Simulation summary

Hg2Zn2S3Se in Pm, No. 6, neutral Zn-site vacancy (next to 3 S and 1 Se), 32-site supercell
functional: GGA-PBEsol
remark: doubtful
net spin moment of the cell: 0.137 μB
largest spin moment on one atom: 0.039 μB

Fr2KYBr6 (1 1 0) in Fm-3m, No. 225, film 16.5 angstroms in thickness
functional: HSE06 hybrid DFT
ionization energy: 7.01 eV

LaYO3 in P6/mmm, (10-11) surface, 16.2 Å film
functional: HSE06 hybrid DFT
mean distance to the nearest neighbour: 2.279 Å
distance between the film's outermost nuclei: 14.79 Å
shortest distance between two atoms: 2.158 Å

Sr2Pd4GeAs3 in C222, No. 21, Sr-site Ba, substituted fraction x = 1/6
functional: GGA-PBEsol
density of states within about 0.4 eV of the Fermi level: 0.519 states/eV per atom